Computed values

Compound & Symmetry & Case & Functional & Remark & Result \\
\hline
reaction Mo(CH3C(CH2)(CH3)N)((CH3)3CN)(N(CH3)2)2* → Mo((CH3)3CN)(N(CH3)2)2* + CH3C(CH2)(CH3)N* on Si-terminated tetragonal MoSi2(112) & - & - & harmonic transition-state theory on RPBE//rev-vdW-DF2 & the surface itself rearranges; the barrier may be far too high, as the path may not begin at the reactant's lowest pose & log10 of the reverse rate constant in s⁻¹ at 300 °C, per site at unit coverages -19.3 \\
polar orthorhombic (Pca21) HfO2 with Ce on 12.5% of the cation sites & - & stress-free, one quasi-random Hf28Ce4O64 cell, single domain, axis 1 the long one and 3 along the polarization as counted from fluorite & LDA & not checked against measurements & e33 piezoelectric coefficient -1.60 C/m²; e31 piezoelectric coefficient -1.08 C/m²; e32 piezoelectric coefficient -1.24 C/m²; e15 piezoelectric coefficient -0.07 C/m²; e24 piezoelectric coefficient 0.72 C/m² \\
theta-TaN & - & - & RPBE + Boltzmann transport with electron-phonon scattering & the same calculation in r2SCAN missed its lab check & ρ$_{ph}$ along the a axis at 295 K 28.6 μΩ cm; electrical resistivity due to phonon scattering at 295 K, current along c 43.3 μΩ cm; phonon-limited electrical resistivity at 295 K from the direction-averaged conductivity 32.2 μΩ cm; electron mean free path at 295 K, ρλ/ρ$_{ph}$ 64.5 nm \\
amorphous HfO$_{2}$ with 6.7×10¹⁴ OH/cm² & - & reaction O-[C4H12NSi]* + HfCp(NMe2)3 → O-Hf(C5H5)(NMe2)2* + [C4H12NSi]NMe2 (HfCp(NMe2)3 = (cyclopentadienyl)tris(dimethylamido)hafnium) at a full inhibitor layer of bis(dimethylamino)dimethylsilane (bound by SiMe2(NMe2)2 + H* → SiC4H12N* + C2H7N; 1.7 per nm²), 1.19 nm² surface unit cell & rev-vdW-DF2//r2SCAN+rVV10 & not checked against measurements; one patch of a glass that a learned potential made; other bonds change too & E(adsorbed products) − E(separated reactants) 0.02 eV; reaction energy from the separated reactants to the separated products -0.01 eV \\
pristine W(110) & - & adsorbed product of the step WF6 → WF5* + F*, at a coverage of 0.88/nm² & r2SCAN on r2SCAN+rVV10 geometries & the product may have lower forms & Φ (with adsorbate) 5.74 eV \\
amorphous InGaZnO4 of low density (5.24 g/cm³) & - & O atom (bonded to 1 Ga and 2 Zn; 3.05 Å from the defect) at interstitial H (charge -1; as a hydroxyl; nearest metals Zn at 2.5 Å, Ga at 2.7 Å, In at 2.9 Å, Ga at 3.3 Å and Ga at 3.6 Å) & LAK on r2SCAN geometries & such values missed their lab check; a learned potential made the glass; metals trap two of the electrons, and in HSE06 such forms are almost never as stable as charge +1; includes a lasting rearrangement of the glass; the sign means little, as η is near 1 & ¹⁷O QCC (C_Q) 3.74 MHz \\
solution-phase equilibrium NH$_{3}$ + [Hg(NH$_{3}$)$_{3}$(H$_{2}$O)$_{2}$]²⁺ ⇌ [Hg(NH$_{3}$)$_{4}$]²⁺ + 2 H$_{2}$O (solvent: water) & - & - & r2SCAN-D4/SMD//B3LYP-D4 with 12 explicit outer waters & the same calculation in ωB97M-V/SMD missed its lab check; the method's mean absolute error on like measurements is 1.9 log units & base-10 logarithm of the binding constant K at 25 °C 0.4 \\
antipolar orthorhombic (Pbca) Hf0.5Zr0.5O2 with Sn on 12.5% of the cation sites & - & stress-free, one quasi-random Hf14Zr14Sn4O64 cell & r²SCAN & not checked against measurements & ΔE vs. Pca2_1 -6.9 meV per formula unit \\
GaP & No. 186 & shear displacement of 1/3[1$\bar{1}$00] across the (0001) slip plane, slip between the closely spaced atomic planes (glide set) & HSE06 on r2SCAN geometries & not checked against measurements & γ$_{usf}$ with in-plane atomic positions held fixed and relaxation along the plane normal 1435 mJ/m²; generalized stacking fault energy (GSFE) at the end of the slip path, relaxed only normal to the fault plane -28.3 mJ/m² \\
gaseous CH3SiCl2SiCl2 & - & - & ωB97M-V//ωB97X-D3(BJ) & not checked against measurements & adiabatic EA 2.97 eV \\
elementary step SiH$_{2}$F$_{2}$* + * → SiHF$_{2}$* + H* on Rh(111) & - & - & RPBE//rev-vdW-DF2 & it probably has a faster way to split; no saddle was found on the path; a reactant or product has no intact minimum & maximum energy along the proposed reaction path, relative to the gas-phase reactant 0.09 eV \\
gaseous As(vinyl) & - & name: vinylarsenic & binary-encounter-Bethe (BEB) theory on Hartree-Fock orbitals with an ωB97M-V threshold & not checked against measurements & electron-impact total ionization cross section (TICS) at 10 eV 0.324 Å²; electron-impact total ionization cross section (TICS) at 12 eV 0.981 Å²; electron-impact total ionization cross section (TICS) at 15 eV 2.28 Å²; electron-impact total ionization cross section (TICS) at 20 eV 4.23 Å²; electron-impact total ionization cross section (TICS) at 30 eV 6.85 Å²; electron-impact total ionization cross section (TICS) at 50 eV 8.66 Å² \\